* aqueous-phase HF₂⁻ attack cleaving the Hf–N linkage of the HfF₃-NH₂ cluster representing an oxidized hafnium nitride surface, microsolvated by 3 extra waters, 1 mol/L etchant, metal binds the entering ligand first: PBE0-D3(BJ)/SMD//B3LYP-D4 (remark: this method missed its lab check; includes the metal's uptake of water; the metal may hold too few waters) relative Gibbs energy of the pre-reactive complex (25 °C, separated reactants as zero) -138.8 kJ/mol, ΔG_TS1 referenced to the separate reactants (Hf–F bond making and H transfer, T = 25 °C) -106.5 kJ/mol, Gibbs free energy of the first intermediate (bond intact, new non-water ligand on the metal) relative to the separated reactants at 25 °C -173.4 kJ/mol, ΔG_TS2 relative to the free reactants (Hf-F bond forming, T = 25 °C) -140.8 kJ/mol, Gibbs free energy of the second intermediate (bond intact, new non-water ligand on the metal) relative to the separated reactants at 25 °C -205.4 kJ/mol, Gibbs free energy change from the isolated reactants to transition state 3 (hafnium–nitrogen bond scission) at 25 °C -154.7 kJ/mol